Calculated properties

Compound	Symmetry	Case	Method	Remark	Result
Al2O3	-	PKA on the O sublattice, corundum structure, PKA coordinated by 4 Al, 190-atom supercell, T = 0 K, recoil direction about 3° from [-1010] and 48° from the direction to a bonded neighbor, impact parameter 0.1 Å with the O atom 2.5 Å ahead, single trajectory at a PKA energy of 22.6 eV	r²SCAN molecular dynamics	-	excess potential energy over the defect-free crystal at t = 27.65 fs 16.54 eV; excess potential energy over the defect-free crystal at t = 41.48 fs 17.19 eV; excess potential energy over the defect-free crystal at t = 64.08 fs 17.42 eV; excess potential energy over the defect-free crystal at t = 93.27 fs 16.30 eV; excess potential energy over the defect-free crystal at t = 141.24 fs 15.89 eV; excess potential energy over the defect-free crystal at t = 208.74 fs 14.44 eV
Si	Fd-3m, cubic	PKA on the Si sublattice, struck atom bonded to 4 Si, 20.6 eV transferred, single event, 144 atoms per cell, 0 K, initial momentum along [0.72 1 0.27], 24° off the direction to a bonded atom, Si lying 2.1 Å downrange at a lateral offset of 1.0 Å	RPBE on r²SCAN geometries	not checked against measurements	highest potential energy of any trajectory frame, referenced to the ideal crystal 15.92 eV
SiC	P6_3mc, hexagonal	PKA on the C sublattice, 4H polytype, on one of the polytype's inequivalent sites, bonded to 4 Si, 192-atom cell at 0 K, kicked about 3° off [11-20], 36° from pointing at a bonded neighbour, on a line that passes 0.2 Å from the C atom 3.1 Å ahead, one trajectory after a recoil of 20.6 eV	RPBE on r²SCAN geometries	not checked against measurements	highest potential energy of any trajectory frame, referenced to the ideal crystal 16.63 eV
Ge	Fd-3m	recoiling Ge atom, bonded to 4 Ge, 144-atom cell at 0 K, kicked about 3° off [-1-1-1], 69° from pointing at a bonded neighbour, on a line that passes 2.1 Å from the Ge atom 4.2 Å ahead, one trajectory after a recoil of 9.95 eV	PBEsol on r²SCAN geometries	not checked against measurements	highest potential energy of any trajectory frame, referenced to the ideal crystal 6.91 eV